Si2CGe (Pmn21), (100) surface, 4.9 Å film by PBE+D3(BJ) -> average DOS within approximately ±0.2 eV of the Fermi level 0.350 states/eV per atom
hcp Cu, (0001) face, 12.6 Å film by DFT-r2SCAN -> average DOS within approximately ±0.2 eV of the Fermi level 0.334 states/eV per atom
face-centered cubic Pt by DFT-r2SCAN -> average DOS within approximately ±0.2 eV of the Fermi level 1.760 states/eV per atom, ⟨v_F⟩ 4.319 10⁵ m/s
B35 FeGe by DFT-PBEsol -> average DOS within approximately ±0.2 eV of the Fermi level 0.790 states/eV per atom, spin polarization near the Fermi level -56.52 %, largest local spin magnetic moment μ_spin 1.343 μB; vs expt.: ordered moment = 1.67 μB (hexagonal, for Fe, 4.2 K)
trigonal Ti3CN2 (No. 164), (10-10) face, 10.4 Å film by DFT-PBEsol -> average DOS within approximately ±0.2 eV of the Fermi level 0.383 states/eV per atom
monoclinic TiTaSi4 (No. 12), (110) face, 3.4 Å film by DFT-PBE -> average DOS within approximately ±0.2 eV of the Fermi level 0.892 states/eV per atom
ZrSi, (010) film, about 8 Å thick by DFT-PBEsol -> average DOS within approximately ±0.2 eV of the Fermi level 0.477 states/eV per atom
orthorhombic NiIn4 (No. 68), (110) face, 8.2 Å film by DFT-PBEsol (remark: doubtful) -> average DOS within approximately ±0.2 eV of the Fermi level 0.526 states/eV per atom